Formula  System  Theory  Remark  Result
amorphous InGaO_x (In/Ga = 1/5)  O atom (of a hydroxyl; neighbours Ga at 1.91 Å (which has 4 O), Ga at 1.97 Å (5 O); H at 0.999 Å; 1.0 Å from the defect) at interstitial H (charge +1; as a hydroxyl; nearest metals Ga at 2.3 Å, Ga at 2.4 Å, Ga at 2.5 Å, In at 3.1 Å and In at 3.2 Å), 1 eV broadening, energy scale calibrated to ZnO's measured peak  r2SCAN with a full core hole  such values missed their lab check; a learned potential made the glass  O K-edge absorption onset at a cross section of 0.25 Mb 534.18 eV; center of gravity of the O K-edge absorption from 528 to 548 eV 539.55 eV; energy position of peak 1 of 2 in the O K-edge X-ray absorption near-edge structure 536.0 eV; O K-edge absorption peak energy (2nd of 2 peaks) 539.1 eV
reduced-density amorphous InGaZnO4 (ρ = 5.53 g cm⁻³)  O atom (of a hydroxyl; neighbours In at 2.09 Å (which has 5 O), In at 2.18 Å (5 O); H at 0.968 Å; 0.97 Å from the defect) at interstitial H (charge +1; as a hydroxyl; nearest metals In at 2.5 Å, In at 2.6 Å, Ga at 2.9 Å, In at 3.2 Å and In at 3.5 Å), 1 eV broadening, energy scale calibrated to ZnO's measured peak  r2SCAN with half a core hole  such values missed their lab check; a learned potential made the glass  O K-edge absorption onset at a cross section of 0.25 Mb 533.29 eV; center of gravity of the O K-edge absorption from 528 to 548 eV 539.88 eV; energy position of peak 1 of 3 in the O K-edge X-ray absorption near-edge structure 536.4 eV; O K-edge absorption peak energy (2nd of 3 peaks) 538.8 eV; position of the 3rd of 3 oxygen K-edge X-ray absorption peaks 543.0 eV
amorphous In-Ga oxide (In:Ga = 3:1)  hydroxyl's O at interstitial H (charge +1)  r2SCAN with a full core hole  such values missed their lab check; a learned potential made the glass; some sites aren't minima in HSE06; some sites include a lasting rearrangement of the glass  site-averaged O K-edge XANES onset energy (33 sites, 0.25 Mb cross-section criterion, 1 eV broadening, energy scale aligned with the measured ZnO peak) 533.40 eV; O K-edge XANES onset energy (minimum across 33 sites, 0.25 Mb cross-section criterion, 1 eV broadening, energy scale aligned with the measured ZnO peak) 532.73 eV; maximum O K-edge absorption onset over 33 sites (cross-section threshold 0.25 Mb, 1 eV broadening, calibrated to the measured ZnO peak) 534.31 eV; variability (1 SD) of the O K-edge absorption threshold across 33 sites 0.38 eV; site-averaged oxygen K-edge X-ray absorption onset for the 9 atoms bound to 2 indium and 1 gallium (taken at 0.25 Mb after 1 eV broadening and calibration to the experimental peak of ZnO) 533.63 eV; site-averaged O K-edge XANES onset energy (17 sites with 3 In nearest neighbors, 0.25 Mb cross-section criterion, 1 eV broadening, energy scale aligned with the measured ZnO peak) 533.24 eV
amorphous In-Ga-Zn-O (In:Ga:Zn = 2:3:1)  O atom (neighbours Ga at 1.82 Å (which has 3 O), Zn at 1.97 Å (4 O), In at 2.26 Å (6 O); 1.74 Å from the defect) at an O vacancy (charge 0; the missing O was bonded to 1 In, 1 Ga and 1 Zn; nearest metals Ga at 1.4 Å, Zn at 2.0 Å, In at 2.0 Å, In at 3.3 Å and Zn at 3.4 Å), 1 eV broadening, energy scale calibrated to ZnO's measured peak  LAK with a full core hole on r2SCAN geometries  such values missed their lab check; a learned potential made the glass  O K-edge absorption onset at a cross section of 0.25 Mb 531.36 eV; center of gravity of the O K-edge absorption from 528 to 548 eV 538.37 eV; energy position of peak 1 of 4 in the O K-edge X-ray absorption near-edge structure 532.6 eV; O K-edge absorption peak energy (2nd of 4 peaks) 534.8 eV; position of the 3rd of 4 oxygen K-edge X-ray absorption peaks 538.0 eV; 4th peak energy in O K-XANES (of 4 peaks) 541.0 eV
amorphous GaZnO_x (Ga/Zn = 1/1)  O atom (neighbours Zn at 1.89 Å (which has 3 O), Zn at 1.91 Å (3 O), Zn at 1.95 Å (4 O), Zn at 2.13 Å (4 O); 2.73 Å from the defect) at an O vacancy (charge +2; the missing O was bonded to 1 Ga and 2 Zn; nearest metals Ga at 2.3 Å, Zn at 2.4 Å, Zn at 2.9 Å, Ga at 2.9 Å and Ga at 3.1 Å), 1 eV broadening, energy scale calibrated to ZnO's measured peak  r2SCAN with a full core hole  such values missed their lab check; a learned potential made the glass  O K-edge absorption onset at a cross section of 0.25 Mb 531.99 eV; center of gravity of the O K-edge absorption from 528 to 548 eV 538.64 eV; energy position of peak 1 of 2 in the O K-edge X-ray absorption near-edge structure 533.3 eV; O K-edge absorption peak energy (2nd of 2 peaks) 536.7 eV
amorphous In-Ga-Zn-O (In:Ga:Zn = 2:1:1)  O atom (of a hydroxyl; neighbours Zn at 2.00 Å (which has 5 O), In at 2.18 Å (6 O), In at 2.25 Å (6 O); H at 1.007 Å; 1.01 Å from the defect) at interstitial H (charge +1; as a hydroxyl; nearest metals Ga at 2.4 Å, In at 2.5 Å, Zn at 2.6 Å, In at 2.6 Å and Zn at 3.0 Å), 1 eV broadening, energy scale calibrated to ZnO's measured peak  LAK with a full core hole on r2SCAN geometries  such values missed their lab check; a learned potential made the glass  O K-edge absorption onset at a cross section of 0.25 Mb 533.61 eV; center of gravity of the O K-edge absorption from 528 to 548 eV 539.60 eV; photon energy hν of the single maximum in the O K-edge photoabsorption cross-section 539.2 eV
amorphous In-Ga-Zn-O (In:Ga:Zn = 3:2:1)  O atom (neighbours Ga at 2.01 Å (which has 5 O), In at 2.12 Å (5 O), In at 2.12 Å (5 O), Zn at 2.15 Å (5 O)), defect-free, quenched sample 1, 1 eV broadening, energy scale calibrated to ZnO's measured peak  LAK with a full core hole on r2SCAN geometries  such values missed their lab check; a learned potential made the glass  O K-edge absorption onset at a cross section of 0.25 Mb 531.81 eV; center of gravity of the O K-edge absorption from 528 to 548 eV 538.50 eV; energy position of peak 1 of 3 in the O K-edge X-ray absorption near-edge structure 533.8 eV; O K-edge absorption peak energy (2nd of 3 peaks) 537.4 eV; position of the 3rd of 3 oxygen K-edge X-ray absorption peaks 539.8 eV
amorphous InGaO_x (In/Ga = 2/1)  O atom (neighbours In at 2.04 Å (which has 6 O), In at 2.09 Å (6 O), In at 2.18 Å (5 O)), defect-free, quenched sample 6, rearranged to a lower form, 1 eV broadening, energy scale calibrated to ZnO's measured peak  r2SCAN with half a core hole  such values missed their lab check; a learned potential made the glass  O K-edge absorption onset at a cross section of 0.25 Mb 531.23 eV; center of gravity of the O K-edge absorption from 528 to 548 eV 538.45 eV; energy position of peak 1 of 2 in the O K-edge X-ray absorption near-edge structure 533.4 eV; O K-edge absorption peak energy (2nd of 2 peaks) 540.4 eV